Task: estimate the HSE06 result for W on Hf's site next to interstitial O in monoclinic HfO2 [P21/c] (remark: W_Hf–O_i(-2) is lower with its parts further apart).
Answer: pairing energy for ($\mathrm{W_{Hf}}$-$\mathrm{O_{i}}$)[2-] formed from $\mathrm{W_{Hf}}$[0] + $\mathrm{O_{i}}$[2-] (energy cost of separating the pair) -0.22 eV